Computed values

crystal; case; method; remark; Gibbs energy barrier at 25 °C (largest rise from the reactants or any minimum reached first) [kJ/mol]
reaction of the HF2⁻ anion with Ge(SiH3)(OH)2–SiH3 (model compound for SiGe) that cleaves the Ge–Si linkage in water; 1 M etchant, 4 more waters treated explicitly, associative channel, distinct from the lowest-lying path found; LC-ωPBE-D3(BJ)/SMD//B3LYP-D4; "this method missed its lab check; ωB97M-V's barriers for Ge and SiGe are far above those from measured etch rates"; 152.8